With hybrid DFT (HSE06), we obtain for the scandium–vacancy complex (Sc(Al)–V(Al)) in aluminum nitride (charge -1, spin 1, about Cs symmetry, nucleus: N with 3 Al at 1.87 to 1.89 Å, with the most spin, mean of 2 alike) an a_iso(¹⁴N) of 15.1 MHz, a ¹⁴N dipolar HFCC A_dip (A∥ = A_iso + 2A_dip) of 18.4 MHz, a ¹⁴N nuclear quadrupole coupling constant of 5.35 MHz, a quadrupolar asymmetry parameter ηQ of 0.03, a local spin population from Voronoi analysis of 0.810 electrons and an integrated s spin density inside the atomic PAW sphere of 0.021 electrons.